First-principles data

| Formula | Space group | Case | Method | Remark | Effective mass of electrons [m₀] | experiment |
|---|---|---|---|---|---|---|
| ScIn2GaO6 | R3 | uniaxially strained by +2% along [1-100], zero transverse strain | DFT (PBEsol) | - | 0.27 | - |
| YNbO4 | P2_1 | (001) in-plane biaxial strain of -1% | rev-vdW-DF2 | - | 1.65 | - |
| Ag2LiScBr6 | Fm-3m | 6 GPa | GLLB-SC | - | 0.28 | - |
| cubic BaTiO3 | Pm-3m | +1.5% uniaxial strain along [110] | DFT (r2SCAN) | - | 0.62 | unstrained BaTiO3 (phase not stated): electron mass 10 m_e (smallest effective mass, slightly oxygen-deficient) |
| WMo3S8 | P-6m2 | -1.5% uniaxial strain along [11-20] | PBE+D3(BJ) | doubtful | 0.57 | - |
| YH2F | P4/mmm | - | DFT (PBEsol) | - | 0.77 | - |
| ZnSn5O6 | Cm | - | vdW-DF | - | 0.33 | - |
| 2H-Si | - | under uniaxial strain of +1.6% in the [0001] direction | DFT (r2SCAN) | - | 0.27 | unstrained Si (phase not stated): electron mass 0.19 m_e (smallest effective mass) |
| ordered Mg0.5Hg0.25Zn0.25Te | Cm | - | PBE+D3 | - | 0.11 | - |
| AlBN2 | P-4m2 | (110) in-plane biaxial strain of -1% | DFT (PBEsol) | - | 0.42 | - |
| InGa4AlSb6 | Cm | - | DFT (r2SCAN) | doubtful: the gap is so narrow that the bands may be inverted | 0.03 | - |
| Y3InS3Se3 | R3m | - | PBE+D3(BJ) | - | 0.61 | - |